scalar-relativistic r2SCAN run on isolated F⁰–Ga⁰ atom pair, lowest electronic state identified finished: energy of the highest occupied orbital at an internuclear distance of 0.15 Å = -2.21 eV, energy of the highest occupied orbital at an internuclear distance of 0.2 Å = -2.65 eV, energy of the highest occupied orbital at an internuclear distance of 0.25 Å = -2.89 eV, energy of the highest occupied orbital at an internuclear distance of 0.3 Å = -4.11 eV, energy of the highest occupied orbital at an internuclear distance of 0.35 Å = -4.04 eV, energy of the highest occupied orbital at an internuclear distance of 0.4 Å = -3.72 eV
RPBE ΔSCF on r2SCAN+rVV10 geometries run on bare (110)-oriented tungsten surface, Si atom (in C6H15O3Si; bonded to 3 O, and to W of the surface) of reacted Si(OEt)4 (split into C6H15O3Si (on W) and C2H5O (on W)), surface concentration Γ = 0.88 nm⁻² (remark: its lab check passed, but had no case like this; other products may be lower) finished: Si 2p3/2 core-level binding energy relative to EF (calibrated against one experimental peak) = 101.06 eV
r2SCAN+rVV10 run on isolated slab with 8 metal-atom layers built from bulk ferroelectric Pca21 Hf₀.₅Zr₀.₅O₂ in the (011) orientation, polar axis c, Hf and Zr in alternate planes, with 1 × (O²⁻ added on the positive face and O²⁻ taken off on the negative face) per 37 Å² cell (remark: not checked against measurements) finished: total energy of the corresponding bulk phase relative to the bulk m-phase (P21/c) = 38.7 meV per cation
HISS run on O vacancy decorated with 2 H atoms near the amorphous SiO₂/amorphous InGaZnO₄ interface, 3.3 Å deep in a-InGaZnO₄, measured from interface 1 (remark: one site in one model; includes a wider rearrangement of the stack; not checked against measurements) finished: energy required to remove 2 H as free atoms, with EF at the CBM of amorphous InGaZnO₄ = 4.69 eV
RPBE + dilute-defect thermodynamics run on ZrSi2 (space group Cmcm), 0.2 at.% excess Zr (remark: the same calculation in r2SCAN missed its lab check on diffusion in compounds) finished: total effective barrier to diffusion via V_Si in the a direction at 300 °C, formation and migration included = 1.18 eV, total effective diffusion barrier (formation + migration) for Si_i along [100] at 300 °C = 4.63 eV
rev-vdW-DF2 run on dissociation of Al(N(CH₃)₂)2I* into Al(N(CH₃)₂)2* and I* on Al-terminated θ-CuAl₂(001) (remark: this method puts whole depositions too far uphill) finished: surface reaction energy ΔE, each adsorbate in its own cell = 0.33 eV
DFT-r2SCAN run on amorphous In-Zn oxide (In:Zn = 1:3), O atom (bonded to 1 In and 3 Zn; 2.88 Å from the defect) at interstitial H (charge -1; as H on metal; nearest metals Zn at 1.6 Å, Zn at 1.7 Å, Zn at 2.6 Å, Zn at 2.6 Å and Zn at 2.8 Å) (remark: such values missed their lab check; a learned potential made the glass; usually not the lowest form at this charge; includes a lasting rearrangement of the glass) finished: NQCC C_Q for ¹⁷O = 1.33 MHz, electric field gradient asymmetry parameter = 0.83
HSE06 on r2SCAN geometries run on a-InGaZnO (In:Ga:Zn = 4:1:1), O atom (bonded to 3 In at 2.05 to 2.11 Å), non-defective cell, melt-quench realization 3 (remark: such values missed their lab check; a learned potential made the glass) finished: NQCC C_Q for ¹⁷O = 5.03 MHz
harmonic transition-state theory on r2SCAN+rVV10//rev-vdW-DF2 run on Hf(N(CH₃)₂)(NH)* → Hf(NH)* + N(CH₃)₂* over the Hf/N-terminated HfN (100) surface (remark: the same calculation in rev-vdW-DF2 missed its lab check on barriers; the program warned about an electronic state) finished: decadic logarithm of the forward rate coefficient in s⁻¹ at 200 °C = -1.7, decadic logarithm of the forward rate coefficient in s⁻¹ at 300 °C = 0.9, decadic logarithm of the forward rate coefficient in s⁻¹ at 400 °C = 2.6, log10 of the reverse rate constant in s⁻¹ at 300 °C, per site at unit coverages = 9.0
scalar-relativistic PBE0 run on Hg–Hg pair (neutral atoms, isolated), most stable electronic state found, E = 0 for the dissociated atoms (remark: not checked against measurements) finished: energy relative to the separated atoms at R = 1 Å = 396.2 eV, energy relative to the separated atoms at R = 1.1 Å = 257.3 eV, energy relative to the separated atoms at R = 1.2 Å = 168.6 eV, energy relative to the separated atoms at R = 1.3 Å = 112.1 eV, energy relative to the separated atoms at R = 1.4 Å = 75.44 eV, energy relative to the separated atoms at R = 1.5 Å = 50.37 eV
r2SCAN+rVV10 run on ZrCp2Me2 adsorbed on α-cristobalite SiO2(101) with 4.9 single silanols per nm², molecular adsorption, coverage 0.61 nm⁻² (remark: this method missed its lab check) finished: energy of adsorption, negative when adsorption is favorable = -0.87 eV
DFT-r2SCAN run on H interstitial in amorphous In-Sn-Zn-O (In:Sn:Zn = 3:1:2), independent structural model 4 with 145 atoms (remark: a learned potential made the glass; the activation energy is too high, to judge by measurements) finished: percolation barrier for migration, referenced to the deepest site, charge +1 = 1.06 eV
ωB97M-V/SMD//B3LYP-D4 run on Si–N acid hydrolysis with H₃O⁺(aq) at Si(NH₂)₂-NH in cyclo-Si(NH₂)₂NH(SiH₂NH)₂ (Si3N4 cluster model), with 3 extra explicit water molecules and 1 M etchant, via an associative route other than the lowest route identified (remark: this method missed its lab check; ωB97M-V's Si-N barriers are far below those from measured etch rates) finished: Gibbs free energy barrier at 25 °C (largest rise from the reactants or any preceding minimum) = 37.2 kJ/mol
DFT-r2SCAN run on amorphous In-Ga-Zn oxide (In:Ga:Zn = 2:3:1), O atom (bonded to 2 Ga and 1 Zn; 2.57 Å from the defect) at an O vacancy holding one H (charge -1; as H on metal; the missing O was bonded to 1 In, 2 Ga and 1 Zn; nearest metals Zn at 1.5 Å, Ga at 1.8 Å, Ga at 2.1 Å, Zn at 2.6 Å and In at 3.6 Å) (remark: such values missed their lab check; a learned potential made the glass; metals trap two of the electrons, and in HSE06 such forms are almost never as stable as charge +1; the sign means little, as η is near 1) finished: NQCC C_Q for ¹⁷O = 3.16 MHz, electric field gradient asymmetry parameter = 1
RPBE//rev-vdW-DF2 run on MoN(PF₃)* → Mo(PF₃)* + N* on the Mo/N-terminated β-Mo₂N(001) surface (remark: this method puts whole depositions too far uphill) finished: surface reaction energy ΔE, each adsorbate in its own cell = 0.19 eV
ωB97M-V/C-PCM//B3LYP-D4 run on wet-chemical oxidation of the germanium–silicon bond in GeF₃–SiH₃ (SiGe cluster model) by aqueous peracetic acid, with 3 more explicit water molecules and 1 mol dm⁻³ etchant, oxidation in more than one step, not the most favourable route found (remark: this method missed its lab check; rough, as a constrained structure stands in for a saddle; ωB97M-V's barriers for Ge and SiGe are far above those from measured etch rates) finished: Gibbs free energy barrier at 25 °C (largest rise from the reactants or any preceding minimum) = 80.1 kJ/mol